DFT results

Formula	Theory	d(Si_ads–Ir_surf), shortest [angstrom]	d(Cl_ads–Ir_surf), shortest [angstrom]	C–H bond length in the adsorbate [angstrom]	C–Si bond length in the adsorbate [angstrom]	Si–Cl bond length in the adsorbate [angstrom]
SiClCH₃ adsorbed on the Ir (111) facet	rev-vdW-DF2	2.33	2.53	1.10	1.87	2.22